{"compound": "CdZnAs2P2", "space_group": "C2221", "method": "r2SCAN", "net magnetic moment μ [μB/atom]": 0.0}